The (010) surface of Tl2Se3 (space group C2/c) (9.4 Å film) was studied in DFT (PBEsol), where its surface energy equals 0.22 J/m2.